First-principles data

| formula | case | theory | remark | infrared intensity gained (per cell, as that of one line of the same height) [km/mol] |
|---|---|---|---|---|
| dried amorphous SiO2, with strained, exposed Si and 1.4 free OH per nm² | gain peak (mostly the symmetric C-H stretch of CH3 bonded to Si) in the infrared difference spectrum (after less before, reacting groups only, field normal to the surface, 20 cm-1 line width) of the step O-H* + SiMe3(NMe2) → O-SiMe3* + HNMe2, 1.5 nm² cell | r2SCAN+rVV10 | not checked against measurements; one small patch, and a learned potential made the glass; the product may have lower forms | 5.8 |